Computed values

compound & symmetry & functional & calculated lowest direct bandgap [eV] \\
\hline
SbPS2Se2 & #1 & DFT (LDA) & 0.959 \\